First-principles data

At the r2SCAN+rVV10 level, C15H10ClN3O5 (P-1) shows a theoretical min. direct gap of 1.25 eV.

At the hybrid DFT (HSE06) level, trigonal strontium phosphide (Sr₃P₂) (#164) shows a theoretical min. direct gap of 1.82 eV and a theoretical electronic band gap Eg with SOC included of 1.36 eV.